DFT-r2SCAN gives Y$_{2}$RuAuC in P4/mmm, #123 an interband ε2 (0.5 eV) of 35, an interband ε2 (0.75 eV) of 24, an interband ε2 (1 eV) of 17, an interband ε2 (1.25 eV) of 18, an interband ε2 (1.5 eV) of 16 and an interband ε2 (2 eV) of 13.

DFT-r2SCAN gives MnCuAu$_{2}$ in Fm$\bar{3}$m, #225 an interband ε2 (3 eV) of 11 and an interband ε2 (5 eV) of 4.4.

DFT-r2SCAN predicts that LiPdF$_{6}$ in R$\bar{3}$, #148 has an interband ε2 (0.5 eV) of 3.5, an interband ε2 (0.75 eV) of 0.04, an interband ε2 (1 eV) of 0.26, an interband ε2 (1.25 eV) of 1.4, an interband ε2 (1.5 eV) of 1.9 and an interband ε2 (2 eV) of 1.5.

DFT-r2SCAN predicts that ZrCr2 in I41/amd has an interband ε2 (0.5 eV) of 56, an interband ε2 (0.75 eV) of 59, an interband ε2 (1 eV) of 44, an interband ε2 (1.25 eV) of 31, an interband ε2 (1.5 eV) of 27 and an interband ε2 (2 eV) of 25.

DFT-r2SCAN gives LaCu4As3 in P4/mmm an interband ε2 (0.5 eV) of 47, an interband ε2 (0.75 eV) of 36, an interband ε2 (1 eV) of 25, an interband ε2 (1.25 eV) of 21, an interband ε2 (1.5 eV) of 12 and an interband ε2 (2 eV) of 9.1.

DFT-r2SCAN predicts that Mg2TiPd3 in P4/mmm has an interband ε2 (0.5 eV) of 74, an interband ε2 (0.75 eV) of 52, an interband ε2 (1 eV) of 30, an interband ε2 (1.25 eV) of 20, an interband ε2 (1.5 eV) of 19 and an interband ε2 (2 eV) of 16.

DFT-r2SCAN gives SrLa$_{5}$Al$_{3}$ in P6$_{3}$/mcm, #193 an interband ε2 (0.5 eV) of 52, an interband ε2 (0.75 eV) of 37, an interband ε2 (1 eV) of 38, an interband ε2 (1.25 eV) of 35, an interband ε2 (1.5 eV) of 30 and an interband ε2 (2 eV) of 21.

DFT-r2SCAN predicts that Hf2Pd9In in P4/mmm has an interband ε2 (0.5 eV) of 23, an interband ε2 (0.75 eV) of 20, an interband ε2 (1 eV) of 15, an interband ε2 (1.25 eV) of 16, an interband ε2 (1.5 eV) of 23 and an interband ε2 (2 eV) of 36.